Mo2S2SeTe (P3m1), neutral Mo vacancy (next to 3 S and 3 Se), 24-atom cell, from the pure elements by SevenNet-l3i5+D3(BJ) (machine-learned potential) → defect formation energy 4.20 eV